Si(001)-(2×1):H surface, band of the Ge-H stretch of GeH bonded to three Si (one mode per cell) at the reacting site before the step BH3(g) + H* → BH2* + H2(g) (at a surface Ge atom next to Si), 2.4 nm² per periodic cell by rev-vdW-DF2 (remark: not checked against measurements) -> infrared intensity (per cell, field normal to the surface) 25 km/mol
α-cristobalite SiO2(101) with 4.9 single silanols per nm², band of the Si-O stretch of O bonded to Hf and Si (mixed with the Hf-O stretch of O bonded to Hf and Si; one mode per cell) at the reacting site before the step O-HfCl3* + H2S → O-HfCl2(SH)* + HCl (earlier: HfCl4 binds at O-H and loses Cl as HCl), 1.6 nm² cell by DFT-PBEsol (remark: not checked against measurements; rough, from few k-points) -> infrared intensity (per cell, summed over both in-plane directions) 240 km/mol